Calculated properties

| crystal | space group | method | remark | E_form [eV/atom] |
|---|---|---|---|---|
| trigonal WMoS₄ | P3̄m1, no. 164 | RPBE | doubtful: it includes the strain energy of another functional's geometry | -0.72 |